(2×1)-reconstructed Si(100) surface with each dimer atom capped by one Cl, F atom (in F2Si; bonded to Si; one of 2 alike) of reacted SiF2 (turned into ClF2Si (with Cl from the slab, on Si)), coverage = 0.85/nm2 by r²SCAN on r²SCAN+rVV10 geometries (remark: other products may be lower) → Bader atomic charge q(F) in the electronic ground state -0.84 e, final-state Bader charge of F, including the core-hole charge -0.03 e, increase in the adsorbate's Bader electron population with the core hole (an overestimate of the charge transfer) 0.56
a-In-Ga-O (cation ratio In:Ga = 1:2), O atom (bonded to 3 Ga; 2.84 Å from the defect) at an O vacancy (charge +2; the missing O was bonded to 3 Ga; nearest metals Ga at 1.9 Å, Ga at 2.1 Å, Ga at 2.4 Å, Ga at 3.1 Å and In at 3.3 Å) by r2SCAN (remark: not checked against measurements; a learned potential made the glass; without the cell's charged background, about 0.2 eV higher per unit of positive charge; with the core hole its sign may differ) → initial-state O 1s core-level binding energy shift relative to the O average in the defect-free film 0.53 eV, change in the atom's initial-state O 1s binding energy on introducing the defect 0.30 eV
Mo in No. 229, pair of substitutional Al and S atoms on the Mo sublattice, 108-site cell, d = 5.11 Å (sites 5.23 Å apart), no host neighbours in common by r2SCAN → relaxation volume change ΔV$_{rel}$ on pairing 0.0 Å3, max. displacement of a matrix atom 0.04 Å, partial charge on aluminum from Bader analysis 1.05 e, minimum Al-Mo distance 2.75 Å, off-center displacement of Al 0.02 Å, partial charge on sulfur from Bader analysis -1.03 e
gaseous Ti(C5Me5)(OMe), name: methoxo(pentamethylcyclopentadienyl)titanium by G0W0@ωB97X-D3(BJ)//ωB97X-D3(BJ) (remark: not checked against measurements) → binding energy of occupied level 7, counted from the highest, with levels of like energy grouped 12.5 eV, binding energy of occupied level 8, counted from the highest, with levels of like energy grouped 13.3 eV, binding energy of occupied level 9, counted from the highest, with levels of like energy grouped 13.9 eV, binding energy of occupied level 10, counted from the highest, with levels of like energy grouped 14.4 eV, binding energy of occupied level 11, counted from the highest, with levels of like energy grouped 14.4 eV, binding energy of occupied level 12, counted from the highest, with levels of like energy grouped 14.5 eV
the second intermediate in the aqueous cleavage of the Si-C bond of Si(OH)3-CH3 (a cluster model of a low-k organosilicate) by acid hydrolysis with H3O⁺, 4 further explicit waters, etchant at 1 mol/L, dissociative path; at this point: with the bond broken and nothing in its place by B3LYP-D4/C-PCM → silicon–carbon separation along the bond to the leaving group 3.171 Å
Ba/Ta-codoped HfO$_{2}$ in the antipolar Pbca phase, 3.12 cation% Ba and 6.25 cation% Ta, zero stress, one Hf$_{29}$Ta$_{2}$BaO$_{64}$ special quasirandom structure (SQS) by LDA (remark: not checked against measurements) → min(a$_{pc}$, b$_{pc}$, c$_{pc}$) 4.966 Å, b$_{pc}$ (a$_{pc}$ ≤ b$_{pc}$ ≤ c$_{pc}$) 5.020 Å, longest pseudocubic lattice parameter 5.191 Å
amorphous In-Ga oxide (In:Ga = 1:1), O atom (bonded to 3 In and 1 Ga; 3.31 Å from the defect) at an O vacancy holding one H (charge -1; as H on metal; the missing O was bonded to 2 In and 2 Ga; nearest metals Ga at 1.9 Å, In at 2.1 Å, In at 2.2 Å, Ga at 2.3 Å and Ga at 3.6 Å) by r2SCAN (remark: not checked against measurements; a learned potential made the glass; metals trap two of the electrons, and in HSE06 such forms are almost never as stable as charge +1; without the cell's charged background, about 0.2 eV higher per unit of positive charge; with the core hole its sign may differ) → initial-state O 1s core-level binding energy shift relative to the O average in the defect-free film 0.17 eV, change in the atom's initial-state O 1s binding energy on introducing the defect -0.14 eV
(010)-oriented β-Ga$_{2}$O$_{3}$ with a hydroxylated surface (terminal OH: 5.8 × 10¹⁴ cm⁻², bridging OH: 5.8 × 10¹⁴ cm⁻²), surface Ga atom (bonded to 4 O, and to F of the adsorbate; 1.9 Å below the adsorbate-free surface's top heavy atom) beside reacted HF (split into F (on Ga) and H2O (with OH from the slab, with no bond to the surface)), coverage = 0.73/nm2 by PBEsol ΔSCF on r²SCAN+rVV10 geometries (remark: its lab check passed, but had no case like this; other products may be lower) → Ga 2p3/2 chemical shift referenced to the substrate's own Ga 2p3/2 line 0.35 eV
NbAl$_{3}$ in No. 139, S bound to the Nb vacancy by PBEsol on rescaled r²SCAN geometries (remark: not checked against measurements) → log10 of the vacancy-to-host-atom ratio at which half of the sulfur is trapped at 100 °C -55.2, log10 of the vacancy-to-host-atom ratio at which half of the sulfur is trapped at 400 °C -31.0, log10 of the vacancy-to-host-atom ratio at which half of the sulfur is trapped at 800 °C -19.7
oxygen vacancy close to the interface between amorphous SiO$_{2}$ and (-201) β-Ga$_{2}$O$_{3}$, 1.0 Å from interface 1 on the β-Ga$_{2}$O$_{3}$ side, 3-fold Ga-coordinated site by HISS (remark: one site in one model; the same calculation in HSE06 missed its lab check) → U_eff = E(q+1) + E(q−1) − 2E(q) at q = +1 -0.32 eV
α-cristobalite SiO2(101) with 4.9 single silanols per nm², band of the C-C stretch of CH bonded to two C and Hf (mixed with the bend of CH bonded to two C and Hf; C-C stretch of CH3 bonded to C; the higher in wavenumber of 2 such; one mode per cell) at the reacting site after the step O-H* + Hf(MeCp)2Me(OMe) → O-Hf(MeCp)Me(OMe)* + MeCpH, 1.6 nm² cell by PBEsol (remark: not checked against measurements; the product may have lower forms) → IR intensity per cell with the field normal to the surface 3.6 km/mol
inward transport of hydrogen atoms at the (111)-oriented platinum surface, weakest-bound atom of a 10.6 atoms/nm² H adlayer (5 per supercell), from its preferred adsorption site to its preferred subsurface site in the top 2.15 Å, others still adsorbed by rev-vdW-DF2 (remark: not checked against measurements) → energy barrier for the entire pathway, neglecting zero-point vibrational energy 0.87 eV, ZPE correction to the activation energy -0.06 eV, attempt frequency ν$_{0}$ (T = 300 °C) 6.7e+12 s⁻¹
Ru(0001) + 1/4 ML O (hcp hollows, 2×2), band of the rock of CH3 bonded to Ru (2 modes per cell) at the reacting site after the step Pt(MeCp)Me3 → Pt(MeCp)Me2* + Me*, supercell cross-section 1.0 nm² by PBEsol (remark: such values missed their lab check in r2SCAN+rVV10; the product may have lower forms) → harmonic vibrational frequency (intensity-weighted average) 658 1/cm
TiSi in No. 62, isolated [001] nanowire with a diameter of 1.06 nm, made, periodic Ti$_{15}$Si$_{15}$ cell of 30 atoms, current parallel to the wire, at 300 K by r2SCAN (remark: not checked against measurements; magnetic here, unlike the bulk, perhaps spuriously; another spin state competes) → ballistic conductance 2.16 G₀, ballistic Landauer conductance per cross-sectional area G/A 0.189 ×10¹⁵ S/m², ballistic conductance per unit area normalised by its bulk value 0.813, CRTA conductivity divided by the bulk value at identical τ 0.309, percentage of ballistic conductance carried by majority-spin electrons 36 %
(0001)-oriented β-Si$_{3}$N$_{4}$ with 6.0 NH$_{2}$ and 6.0 NH surface species per nm², band of the N-H stretch of weakly hydrogen-bonded NH bonded to two Si (one mode per cell) at the reacting site after the step N-H* + Hf(OMe)4 → N-Hf(OMe)3* + MeOH, supercell cross-section 1.5 nm² by r²SCAN+rVV10 (remark: such values missed their lab check in r2SCAN+rVV10; the product may have lower forms; rough for a hydrogen-bonded group) → 0→1 transition wavenumber (Morse oscillator estimate) 3303 1/cm
a-In-Zn-O (cation ratio In:Zn = 5:1), O atom (bonded to 4 In; 3.32 Å from the defect) at interstitial H (charge +1; as a hydroxyl; nearest metals In at 2.5 Å, In at 2.6 Å, In at 2.7 Å, In at 2.8 Å and In at 3.2 Å) by r2SCAN (remark: such values missed their lab check; a learned potential made the glass) → electric quadrupole coupling constant C_Q of the O-17 nucleus 1.46 MHz, electric field gradient asymmetry parameter 0.35
Si4O5N2 on Si(001), O atom (bonded to 2 Si at 1.65 to 1.67 Å with an angle of 143°; 2.4 Å from the defect's centre; 0.4 Å into the Si from the interface) at interstitial H (charge 0; spin moment 1 μB; at the interface) in a stack by PBEsol ΔSCF on HSE06 geometries (remark: atoms' shifts narrowly missed their lab check; one small model of the interface; atoms move off their sites) → O 1s initial-state shift referenced to the same atom without the defect 0.34 eV, final-state component of the O 1s CLS vs. the same atom in the defect-free cell -0.10 eV
a Ge vacancy near the interface of SiO2 on Si0.75Ge0.25(110) strained to Si, 2.9 Å into the Si0.75Ge0.25 from interface 1, at a site bonded to 1 Ge + 3 Si by HISS (remark: one site in one model; not converged with the cell's size; the same calculation in HSE06 missed its lab check) → U_eff = E(q+1) + E(q−1) − 2E(q) at q = -1 0.44 eV
amorphous Ga-Zn oxide (Ga:Zn = 5:1), Zn atom (bonded to 4 O; 3.79 Å from the defect) at an O vacancy (charge +2; the missing O was bonded to 2 Ga and 1 Zn; nearest metals Ga at 1.6 Å, Ga at 2.4 Å, Zn at 2.8 Å, Ga at 3.4 Å and Ga at 3.6 Å) by r2SCAN (remark: such values missed their lab check; a learned potential made the glass) → ⁶⁷Zn quadrupole coupling C_Q (eQV_zz/h) 11.0 MHz, electric field gradient asymmetry parameter 0.71
α-Al$_{2}$O$_{3}$, nearest-neighbor $\mathrm{Cl_{O}}$–$\mathrm{N_{O}}$ pair, global-minimum configuration found for each charge state by DD-r²SCAN (remark: the supercell may bias an open shell's anisotropy; not checked against measurements) → lowest diagonal component of the elastic dipole tensor in its principal axes, for charge state +1 and a Fermi level at the valence band edge (positive if it swells the crystal) 16.3 eV, intermediate principal value of the elastic dipole tensor (positive = expansive) for charge state +1, Fermi level at the VBM 20.2 eV, most positive principal value of the elastic dipole tensor for charge state +1, Fermi level pinned at the VBM (positive for an expansive defect) 33.2 eV
4H-SiC, nearest-neighbor $\mathrm{Al_{Si}}$–$\mathrm{Vac_{C}}$ pair, hexagonal (h) C site and quasicubic (k) Si site, spin moment 0 μB (q = +1) and 1 μB (q = 0), metastable at q = +1 by HISS (remark: from an extrapolated curve; such barriers missed their lab check, and real ones can be far lower) → classical barrier for electron capture at charge state +1 (configuration-coordinate diagram) 0.56 eV
amorphous In-Ga-Zn-O (In:Ga:Zn = 2:3:1), Zn atom (bonded to 4 O at 1.88 to 2.11 Å), quenched structure 7, no defects by r2SCAN (remark: such values missed their lab check; a learned potential made the glass) → ⁶⁷Zn quadrupole coupling C_Q (eQV_zz/h) 24.3 MHz, electric field gradient asymmetry parameter 0.83
S substituting for Si at the coincidence interface of tetragonal MoSi2(110) with β-Si3N4(0001), one solute atom per 0.53 nm², matched at 3:1 surface cells, rotated by 29.9°, Si3N4 strained by 3.1% and 2.8% by RPBE (remark: not checked against measurements; an idealized interface, with no sites tried inside the Si3N4) → E$_{seg}$,min (from a substitutional site in bulk MoSi$_{2}$, negative if bound) -1.90 eV
reaction Ti(CH3)Cl3* → Ti(CH2)Cl3* + H* on Al-terminated γ-TiAl(110) precovered with 3.7 CH3CH(CH2)CH3 per nm², cell cross-section 1.37 nm^2 by harmonic transition-state theory on r²SCAN+rVV10//rev-vdW-DF2 (remark: the same calculation in rev-vdW-DF2 missed its lab check on clean surfaces' barriers; the layer rearranges into a higher form than its reference, and a lower one may exist; the barrier may be too high, as the path starts above the reactants' lowest state; the surface itself rearranges; may include a further rebuilding of the surface; the slab's lower magnetic state isn't used; may be too fast, as any rise to the separated fragments isn't counted) → log10 of the rate constant of the forward reaction in s⁻¹ at 200 °C 8.1, log10 of the rate constant of the forward reaction in s⁻¹ at 300 °C 9.0, log10 of the rate constant of the forward reaction in s⁻¹ at 400 °C 9.7
MoCl$_{4}$/SiH$_{2}$Cl$_{2}$ thermal ALD of Mo$_{5}$Si$_{3}$ (MoCl$_{4}$ dosed first) on Si-terminated Mo$_{5}$Si$_{3}$(110), doses: 10 Pa for 2 s then 100 Pa for 10 s, with 5 s purges by a mean-field microkinetic model on optB88-vdW//rev-vdW-DF2 (worse than guessing on published processes) (remark: this model missed its lab check; some by-products' volatility is assumed; self-limited growth, off the film's composition) → net GPC (Mo, 300 °C) 0.50 atoms/nm², net GPC (Si, 300 °C) 1.0 atoms/nm²
an α-In2Se3-type monolayer of Al2SeTe2 (Te-Al-Se-Al-Te from the bottom), in a form with sixfold metals and the middle anion centred (AbCaB), on the polar form's lattice by r²SCAN+rVV10 (remark: not checked against measurements) → energy relative to the polar form 610.79 meV per 5-atom cell
zinc-blende Si$_{0.5}$Ge$_{0.5}$, nearest-neighbor $\mathrm{F_{i}}$–$\mathrm{O_{i}}$ pair, an ordered alloy, charge +1, Cs symmetry, local vibrational mode: the 4th highest of 5, in a phonon gap by r2SCAN (remark: its lab check passed, but had no case like this) → vibrational frequency in the harmonic approximation 302 1/cm, harmonic frequency ω with the defect oxygen atom labeled as ¹⁸O instead of ¹⁶O 302 1/cm, wavenumber ν̃ in the harmonic approximation (Si-30 replacing one Si-28 atom 1.61 Å away from the defect's O) 298 1/cm
m-HfO$_{2}$, nearest-neighbor $\mathrm{F_{O}}$–$\mathrm{Zr_{Hf}}$ pair, charge 0, spin 1/2, on the O site with 3 Hf at a mean 2.08 Å, about C1 symmetry, nucleus: Hf with 7 O at 2.03 to 2.25 Å, 3.37 Å from the atom with the most spin by DD-PBE0 on HSE06 geometries → local spin population from Voronoi analysis 0.025 electrons
c-In$_{2}$O$_{3}$, nearest-neighbor $\mathrm{N_{O}}$–$\mathrm{N_{O}}$ pair, charge +1, C2 symmetry, atom: the other of the defect's two N, with 1 N, 3 In and 1 O as neighbours by r2SCAN → largest principal self-force constant with all other atoms frozen 27.8 eV/Å², second-largest eigenvalue of the single-atom Hessian (all other atoms frozen) 9.82 eV/Å², smallest eigenvalue of the on-site force-constant matrix with all other atoms held fixed 9.60 eV/Å²
substitutional Sc at a top-layer Al site of the Al-terminated θ-CuAl$_{2}$(001) surface by r²SCAN+rVV10 on rescaled rev-vdW-DF2 geometries (remark: the same calculation in rev-vdW-DF2 missed its lab check on pure metals; run without spin, though it may be magnetic) → substitution energy of Sc for Al relative to bulk Sc and bulk Al -0.84 eV, energy of segregation from the corresponding site 4.7 Å deep to this site (negative if favorable) -0.02 eV
distorted form of the adsorbate-free c-TaN(100) surface, Sn atom (in ClSn; bonded to Cl, and to Ta of the surface) of reacted SnCl4 (split into Cl2Sn (on Ta) and 2 × Cl (on Ta)), coverage = 0.65/nm2 by RPBE ΔSCF on r²SCAN+rVV10 geometries (remark: not checked against measurements; the thin slab distorts; the surface is metastable, as it has a lower form; the slab is probably too thin, so it may be 0.4 eV off; other products may be lower) → Sn 3d5/2 BE shift from Sn with 4 bonded Cl neighbors in SnCl$_{4}$ vapor (WF of the adsorbate-free surface added) -5.93 eV
gaseous Si(OMe)3(dmae), name: (2-dimethylaminoethoxy)trimethoxysilane by binary-encounter-Bethe (BEB) theory on G0W0 levels//ωB97X-D3(BJ) (remark: not checked against measurements) → incident electron energy at maximum ionization cross section 80 eV